Simulation summary

When a (110)-oriented surface of zirconium platinum nitride Zr$_3$PtN (Cmcm) (12.8 Å thick layer) is calculated with optPBE-vdW, the work function φ is 3.5 eV. When a neutral Cu-on-Ga antisite in AuCu5Ga2 (I4/mmm) (32-atom cell, from the pure elements) is calculated with PET-OMAD-S (machine-learned potential), the ΔE$_f$ is 0.3 eV. When a (10$\bar{1}$0)-oriented surface of calcium magnesium sulfide Ca$_2$MgS$_3$ (P$\bar{3}$m1) (10.1 Å thick layer) is calculated with r2SCAN meta-GGA, the theoretical electronic band gap is 2.2 eV. We ran r2SCAN meta-GGA on Y$_{\mathrm{La}}$ (q = 0) in LaYAsSb (R3m) (28-atom supercell) and found that its average outward movement of the atoms coordinating the defect site is -0.070 Å and its maximum change in position of a host atom is 0.075 Å. We ran PET-OMat-S (machine-learned potential) on the V-Pd compound V$_2$Pd$_5$ (C2/c) (remark: without LO-TO splitting) and found that its top zone-centre optical mode is 218 cm^-1. When the (100) surface of In3Al2Sb5 (I-4m2) (9.0 Å film) is calculated with HSE12s, the theoretical smallest direct gap is 1.338 eV. When Cd$_{\mathrm{Na}}$ (site 2 of 2) in sodium yttrium indium iodide Na$_2$YInI$_6$ (R3) (1-in-6 replacement) is calculated with HSE06 hybrid DFT, the a is 8.103 Å, the c lattice constant is 22.40 Å, the avg. dopant–NN distance (6 neighbors) is 3.348 Å and the relative change in volume per atom is 0.614 %. We ran DFT-LDA on V$_{\mathrm{Hf}}$ (q = 0) (next to 6 N) in Hf$_4$BN$_3$ (Pm$\bar{3}$m) (32-site supercell, all Δμ = 0 relative to the elemental phases) (remark: doubtful: it includes the strain energy of another functional's geometry) and found that its ΔE$_f$ is 3.7 eV. When a (10$\bar{1}$0)-oriented surface of La-Rh-Al-Sn compound La$_3$RhAl$_3$Sn$_2$ (P$\bar{6}$2m) (12.9 Å thick layer) is calculated with HSE06 hybrid DFT, the work function φ is 3.0 eV. We ran r2SCAN+rVV10 on Cd$_{\mathrm{Fe}}$ in bismuth iron aluminum oxide Bi$_2$FeAlO$_6$ (R$\bar{3}$) (1-in-4 replacement) (remark: not the ground state) and found that its total magnetization of the cell is 14 μ_B and its maximum local spin moment is 3.826 μ_B. We ran HSE03 on an Ag$_2$CuPS$_4$(100) slab (I$\bar{4}$) (13.8 Å thick layer) and found that its theoretical smallest direct gap is 2.601 eV. We ran HSE12s on a sheet of Bi2Sb4Se3Te6 (Cm) (1 layer) and found that its theoretical smallest direct gap is 1.271 eV and its hole conductivity effective mass (directional harmonic mean) is 0.271 m_0. We ran MACE-MPA-0 (machine-learned potential) on the Hf-Pt-Au compound HfPt$_2$Au (P4/mmm) and found that its Hill-averaged shear modulus G$_H$ is 68.99 GPa, its Hill Young's modulus E$_H$ is 185.4 GPa, its elastic tensor component C$_{11}$ is 244.6 GPa, its elastic tensor component C$_{12}$ is 196.0 GPa, its elastic tensor component C$_{13}$ is 145.1 GPa and its elastic tensor component C$_{33}$ is 320.3 GPa. When a (10$\bar{1}$0)-cut slab of cadmium oxide (thickness t ≈ 13 Å) is calculated with HSEsol, the EA is 5.3 eV. When a neutral Ti vacancy in TiPd3 (I4/mmm) (32-atom cell) is calculated with HSE06 hybrid DFT, the N(E) within ~0.4 eV of E$_F$ is 0.461 states/eV per atom. When Rb$_{\mathrm{i}}$ (q = 0) in hcp rubidium (36-atom supercell) is calculated with DFT (PBEsol), the N(E) within ~0.4 eV of E$_F$ is 0.875 states/eV per atom. We ran DFT-LDA on the titanium niobium silicide TiNbSi$_4$ (C2/m) (remark: doubtful: it includes the strain energy of another functional's geometry) and found that its formation energy per atom is -0.6 eV per atom. When Sn substituting for Ga (site 2 of 7) in InGa7P5As3 (Pm) (1 in 28) is calculated with HSE06 hybrid DFT (remark: doubtful: it includes the strain energy of another functional's geometry), the ΔE$_{sub}$ is 2.1 eV. We ran r2SCAN meta-GGA on Al$_6$P$_2$As$_3$Sb (P3m1) and found that its theoretical widest gap in the density of states around E$_F$ is 0.821 eV and its theoretical energy of the lowest unoccupied state relative to the highest occupied state is 0.821 eV. When V$_{\mathrm{N}}$ (q = 0) (next to 5 Mo and 1 Ti) in titanium molybdenum nitride Ti$_5$Mo$_3$N$_4$ (Pmm2) (24-atom supercell) is calculated with r2SCAN meta-GGA, the N(E) within ~0.4 eV of E$_F$ is 0.607 states/eV per atom. When Ag$_{\mathrm{Pt}}$ (next to 3 Ca, 3 In, 1 La and 4 Pt) in Ca-La-Pt-In compound CaLaPt$_4$In$_2$ (P$\bar{6}$m2) (1-in-16 replacement) is calculated with HSE06 hybrid DFT, the N(E) within ~0.4 eV of E$_F$ is 0.375 states/eV per atom. When the palladium copper germanide Pd$_6$Cu$_2$Ge (C2/m) is calculated with DFT (PBEsol), the N(E) within ~0.4 eV of E$_F$ is 0.575 states/eV per atom. When Zn$_{\mathrm{Si}}$ in alpha-cristobalite silica (P4$_1$2$_1$2) (1-in-8 replacement) is calculated with HSE06 hybrid DFT, the theoretical widest gap in the density of states around E$_F$ is 4.253 eV, the theoretical energy of the lowest unoccupied state relative to the highest occupied state is 0.706 eV, the total magnetization of the cell is 2 μ_B and the maximum local spin moment is 0.444 μ_B. Measurements on undoped SiO2 (quartz, P3121) find a band gap of 9.3 eV (single crystal, 298 K, indirect). We ran r2SCAN meta-GGA on a (11$\bar{2}$0)-oriented surface of zirconium vanadium indium carbide Zr$_3$VIn$_2$C$_2$ (P3m1) (6.5 Å thick layer) and found that its specific surface energy is 1.9 J/m^2. We ran r2SCAN meta-GGA on P$_{\mathrm{S}}$ in Cs$_2$TaSI$_5$ (I4mm) (1-in-4 replacement) and found that its total magnetization of the cell is 1.001 μ_B and its maximum local spin moment is 0.230 μ_B. We ran r2SCAN+D3(BJ)+SOC on Hf$_{\mathrm{i}}$ (q = 0) in hafnium tantalum platinum sulfide HfTa$_2$Pt$_2$S$_{10}$ (P$\bar{1}$) (30-site supercell, all Δμ = 0 relative to the elemental phases) (remark: doubtful: it includes the strain energy of another functional's geometry) and found that its ΔE$_f$ is -2.7 eV. When an Y$_3$PSb$_2$(100) slab (I4/mmm) (4.2 Å thick layer) is calculated with r2SCAN meta-GGA, the EA is 3.5 eV. We ran HSE06 hybrid DFT on Al$_{\mathrm{B}}$ (q = 0) (3-fold site) in manganese aluminum boride Mn$_3$AlB$_4$ (Pmmm) (32-atom supercell) and found that its N(E) within ~0.4 eV of E$_F$ is 0.259 states/eV per atom, its spin polarisation of the electronic states near the Fermi level is -38.92 %, its total magnetization of the cell is 28.83 μ_B and its maximum local spin moment is 2.733 μ_B. We ran LAK on the hafnium iridium rhodium arsenide Hf$_2$IrRhAs$_2$ (P$\bar{4}$m2) and found that its volume is 19 Å³/atom. We ran WC on the Sr-Ag-Cu compound SrAgCu (P$\bar{6}$m2) and found that its N(E) within ~0.2 eV of E$_F$ is 0.377 states/eV per atom and its Fermi-surface average of v$_F$ is 7.400 10⁵ m/s. We ran rSCAN on Pb$_{\mathrm{Al}}$ (site 3 of 3) in Cu-Al compound CuAl$_5$ (P$\bar{3}$m1) (1-in-20 replacement) (remark: doubtful: it includes the strain energy of another functional's geometry) and found that its ΔE$_{sub}$ is 2.0 eV. When the (100) surface of La2YNi2B2N3 (I4/mmm) (7.3 Å film) is calculated with DFT-LDA (remark: doubtful: it includes the strain energy of another functional's geometry), the specific surface energy is 1.8 J/m^2.